1. InGaAsP (Pmm2), neutral P vacancy (next to 4 Ga), 24-atom cell: DFT (PBEsol) mean outward relaxation of the nearest neighbours around the defect -0.088 angstrom, largest displacement magnitude among host-lattice atoms 0.972 angstrom
2. monoclinic Ag2CO3, (001) surface, 14.8 Å thick film: DFT (PBEsol) electron affinity 5.42 eV
3. NiPt (R-3m, no. 166), (10-10) surface, 4.6 Å thick film: DFT (PBEsol) workfunction 5.36 eV
4. HP3-SiS2, (110) surface, 13.4 Å thick film: PBE+D3 electron affinity 4.30 eV
5. hessite (Ag2Te), (010) surface, 4.4 Å thick film: DFT (PBEsol) E_vac − E_VBM 4.24 eV
6. AlAs, neutral V_Al defect, calculated in a cell of 54 atoms: DFT (PBE) mean outward relaxation of the nearest neighbours around the defect -0.079 angstrom, largest displacement magnitude among host-lattice atoms 0.079 angstrom
7. β-WP2: DFT (PBEsol) E_f -0.49 eV/atom
8. NbWS2Se2 (Pm, no. 6): MACE-MPA-0 (machine-learned potential) (remark: doubtful: it includes the strain energy of another functional's geometry) E_f -0.79 eV/atom